DFT results

Compound; System; Functional; Remark; Intensity-weighted ⟨ν̃_harm⟩ [cm^-1]; Vibrational wavenumber in the harmonic approximation with hydrogen exchanged for deuterium [cm^-1]
α-cristobalite SiO2(101) with 4.9 single silanols per nm²; band of the Si-O stretch of OH bonded to Si (2 modes per cell) at the reacting site after the step Hf-O-H* + InMe3 → Hf-O-InMe2* + CH4 (earlier: HfCl4 binds at O-H and loses Cl as HCl, then H2O replaces the grafted group's Cl with OH, releasing HCl (three times)), 1.6 nm² cell; r²SCAN+rVV10; "such values missed their lab check in r2SCAN+rVV10; the product may have lower forms"; 953; 955